Simulation summary

Q: What does DFT-r2SCAN give for YMg2Au2Zn2 (space group R-3m)?
A: The shear modulus is 29.6 GPa, the Young's modulus is 78.9 GPa, the Poisson ratio is 0.33, the density is 8.03 g/cm³, the hydrostatic bulk modulus is 73.0 GPa and the universal anisotropy index is 0.37.

Q: What does DFT-r2SCAN give for gadolinium yttrium oxide (Gd$_{11}$Y$_{5}$O$_{24}$) (space group C2)?
A: The shear modulus is 60.6 GPa, the Young's modulus is 159 GPa, the Poisson ratio is 0.31, the density is 6.86 g/cm³, the hydrostatic bulk modulus is 143 GPa and the universal anisotropy index is 0.11.

Q: What does r2SCAN+rVV10 give for Rb$_{2}$PtSeS (space group Imm2)?
A: The shear modulus is 19.2 GPa, the Young's modulus is 49.2 GPa, the Poisson ratio is 0.28, the density is 5.82 g/cm³, the hydrostatic bulk modulus is 35.9 GPa and the universal anisotropy index is 1.6.

Task: estimate the DFT-r2SCAN result for thallium scandium molybdenum oxide (TlScMo$_{2}$O$_{8}$) (space group P$\bar{3}$m1).
Answer: shear modulus 19.1 GPa, Young's modulus 49.1 GPa, Poisson ratio 0.29, density 4.35 g/cm³, hydrostatic bulk modulus 33.1 GPa and universal anisotropy index 0.95